Simulation summary

| formula | space group | case | method | result |
|---|---|---|---|---|
| Zr2Co12P7 | P-6 | - | r2SCAN meta-GGA | volume per atom 11 Å3/atom |
| MgTeSe (Se content 88.9%) | F$\bar{4}$3m, #216 | randomly substituted solid solution | r2SCAN+rVV10 | energy of mixing 6.4 meV/atom; Ω (regular solution model) 0.131 eV per shared site; density 3.37 g/cm^3; excess volume relative to Vegard's law -0.1 % |
| orthorhombic BaZnF$_4$ (barium zinc fluoride) | Cmc2$_1$, #36 | zinc antisite on the barium site, optimal growth conditions for forming the defect | r2SCAN with HSE06 band edges | formation energy in the 0 charge state with the Fermi level at the valence band maximum 1.16 eV; formation energy in the -1 charge state with the Fermi level at the valence band maximum 7.14 eV; formation energy in the -2 charge state with the Fermi level at the valence band maximum 12.79 eV |
| tetragonal MgTi$_2$O$_4$ | I4$_1$/a, #88 | (110) surface, a half layer of Mg termination above O | r2SCAN+U | perpendicular relaxation of the outermost magnesium atoms away from the slab's central plane -0.02 angstrom |